DFT results

Compound & Symmetry & System & Functional & Remark & Mean density of states in a window of roughly ±0.2 eV centred on E$_{F}$ [states/eV per atom] \\
\hline
SbB$_{3}$N$_{4}$ & P$\bar{6}$m2 & same cell size and shape as AlB$_{3}$N$_{4}$ & GFN1-xTB (tight binding) & doubtful: it relaxed to a cell whose proportions differ from the given one's by over 8% & 0.132 \\
Co$_{2}$CaCO & Fmmm & - & r2SCAN+rVV10 & - & 0.470 \\
Ag$_{2}$I$_{3}$ & R$\bar{3}$c & - & RPBE+D3 & - & 1.093 \\
GeSi$_{4}$C$_{4}$Sn & P3m1 & at 6 gigapascals & r2SCAN+rVV10 & - & 0.167 \\